[r²SCAN] amorphous-phase InGaZnO4, In atom (with a share of the trapped electrons; neighbours O at 2.11, 2.11, 2.13 and 2.28 Å; nearest metal In at 3.11 Å; 2.1 Å from the defect) at an O vacancy (charge 0; the missing O was bonded to 2 In, 1 Ga and 1 Zn; nearest metals In at 1.9 Å, Zn at 2.0 Å, Ga at 2.0 Å, In at 2.1 Å and Zn at 3.3 Å) (remark: a learned potential made the glass): defect-induced increase in the s-electron population of the atom's sphere = 0.06
[optB88-vdW//r²SCAN+rVV10] a-HfO2 (6.7 OH/nm²), reaction HfCl4 → HfCl3* + Cl* at a full inhibitor layer of trimethoxy(propyl)silane (bound by Si(nPr)(OMe)3 + H* → SiC5H13O2* + CH4O; 2.5 per nm²), 1.19 nm² cell (remark: not checked against measurements; from a constrained structure, not a true saddle; one patch of a glass that a learned potential made; the top may be a constrained point on the way into the layer): ΔE_TS (vs. separated reactants) = -0.50 eV, inhibitor-induced shift in transition-state energy (inhibited minus uninhibited surface, each at its best site) = 1.51 eV
[transition-state theory on HSE06-D3(BJ)//r²SCAN+rVV10] a-Al2O3 (7.2 OH/nm²), reaction O-H* + MoO2Cl2 → O-MoO2Cl* + HCl at a full inhibitor layer of tris(dimethylamino)(methyl)silane (bound by SiMe(NMe2)3 + H* → SiC5H15N2* + C2H7N; 1.8 per nm²), 1.11 nm² cell, gas at 10 Pa (remark: not checked against measurements; one patch of a glass that a learned potential made; other bonds change too; the slab has a lower form; with estimated vibrations): activation energy for reaction out of the adsorbed state from the Arrhenius equation at 400 °C = 1.14 eV, log10 of the rate constant from the adsorbed state in s⁻¹ at 400 °C = 4.7, log10 k_r (reverse reaction, k_r in s⁻¹) at 400 °C = 9.8, decadic logarithm of the reaction probability per incident molecule at 400 °C = -4.2
[scalar-relativistic r²SCAN] pair of neutral Ba and Hf atoms in vacuum, lowest electronic state found, spin-unrestricted: expectation value of the S² operator with the atoms 1.5 Å apart = 6.01, expectation value of the S² operator with the atoms 1.6 Å apart = 6.02, expectation value of the S² operator with the atoms 1.8 Å apart = 6.02, expectation value of the S² operator with the atoms 2 Å apart = 6.07, expectation value of the S² operator with the atoms 2.2 Å apart = 6.02, expectation value of the S² operator with the atoms 2.4 Å apart = 6.04
[PBE0-D3(BJ)//ωB97X-D3(BJ)] gas-phase dissociative electron attachment e⁻ + HfI(NMe2)2 → Hf(NMe2)2⁻ + I (remark: not checked against measurements; includes a large, rough spin-orbit shift): thermochemical threshold at 0 K = 3.80 eV
[r²SCAN+rVV10] N2O adsorbed on clean Si(100)-(2×2), primitive cell, buckled dimers, coverage 0.85 per nm², intact (remark: this method missed its lab check; at best metastable, as a reacted form is lower in r2SCAN+rVV10): ΔE_ads (negative means binding) = -1.09 eV
[LDA on r²SCAN+rVV10 geometries] Sr in place of Zr at the 180° domain wall on (010) in polar orthorhombic (Pca21) ZrO2, with the tetragonal pattern reversed and the polar layers in register, which is locally Pbca, charge -2, defect at (0, 0, 0) of the non-polar parent's cell, one defect per 54 Å² of wall, wall moving with oxygen crossing the cation plane (remark: not checked against measurements): total barrier to moving the same area of domain wall with no defect present = 0.690 eV
[transition-state theory on r²SCAN+rVV10] model native oxide of Cu: Cu2O(100), bridging OH coverage 5.6 per nm², reaction C4H10O3P* + H2O → BuPO3H2 + OH* at a full inhibitor layer of butylphosphonic acid (bound by BuPO3H2 + OH* → PC4H10O3* + H2O; 5.6 per nm²), 1.43 nm² cell, gas at 10 Pa (remark: this method missed its lab check on layers' densities and losses; a higher saddle may lie on the way): log10 of net reaction events per site per second at 150 °C, disregarding competing reactions = -12.5, log10 of net reaction events per site per second at 250 °C, disregarding competing reactions = -10.0, log10 of net reaction events per site per second at 350 °C, disregarding competing reactions = -8.2, log10 of net reaction events per site per second at 450 °C, disregarding competing reactions = -7.0